Q: What does DFT (r2SCAN) give for W₂AgBaO₈ [P1̄]?
A: The energy of formation is -2.20 eV per atom.

Q: What does r²SCAN+rVV10 give for Y₃CaSr₃Se₈ [R3̄m]?
A: The energy of formation is -2.25 eV per atom.